Simulation summary

Q: What does an optimally tuned hybrid (PBE-based) give for Mg₂TiSiO₆ (R3̄, #148)?
A: The computed energy difference ΔE_g between the smallest direct and fundamental band gaps using the optimally tuned (OT) hybrid is 0.06 eV, the optimally tuned short-range exact-exchange fraction is 26.1 % and the Wannier spread Ω of the orbital used for tuning is 1.00 Å².

Task: estimate the a calculation of effective masses (r2SCAN on HSE06's structure, without spin-orbit coupling) result for AcAlO₃ (Pm3̄m, #221).
Answer: average effective mass of holes 1.46 m0, electron DOS mass 0.71 m0, m*_e along the lightest axis 0.45 m0, largest principal value of the conduction-band effective mass tensor 0.45 m0, interband spacing to the next-higher band at the electron band edge 0.00 eV and valence-band DOS effective mass 6.66 m0

When TlSbS2 (weissbergite, P-1) is measured, the density is 6.1 g/cm³ (X-ray).
Q: What does DFT-PBE give for thallium antimony disulfide (TlSbS₂) (R3̄m, #166)?
A: The crystallographic density D_x is 6.10 g/cm³, the ΔE vs. competing phases is 19 meV/atom and the cohesive energy (E_coh) is 3.03 eV/atom.

Q: What does DFT-r2SCAN give for LuAu2Si2 (I4/mmm)?
A: The volume per atom is 18 Å3/atom.